formula	space group	system	experiment	method	result
brookite TiO2	Pbca	interstitial N	-	the study of a defect (r2SCAN, against HSE06's band edges)	ΔE_f of the defect at midgap under optimal growth conditions for its formation 4.89 eV; interstitial E_f at E_F = E_g/2 (elemental chemical potential) 3.86 eV
KNaGeO3	Pna21	-	-	r2SCAN	magnetic moment per atom 0.00 μ_B/atom
aluminum nitride (AlN)	-	(10-10) facet	AlN (P63mc): ionisation energy 9.5 eV (air-exposed epitaxial film, unchanged after sputter and anneal, synchrotron ARUPS); AlN (wurtzite, P63mc): electron affinity 1.9 eV (298 K)	r2SCAN+rVV10	electron affinity χ from a semilocal functional 1.17 eV; semilocal ionization energy 6.23 eV
monoclinic ZrNa2Te3	C2/m	-	-	r2SCAN+rVV10	formation energy from the elements -1.13 eV/atom